Q: What does r2SCAN+rVV10 give for PMe3 adsorbed on hydroxylated α-Al2O3(0001), with 15.3 bridging OH per nm² (molecularly adsorbed at 0.73 per nm²)?
A: The shortest nonbonded distance from adsorbate P to surface H is 2.43 Å.

Task: estimate the r2SCAN+rVV10 result for PH3 adsorbed on H-terminated Si(111), with one H on each top Si atom (molecularly adsorbed at 0.87 per nm²).
Answer: shortest nonbonded distance from adsorbate P to surface H 2.91 Å and largest change in P-H bond length on adsorption 0.001 Å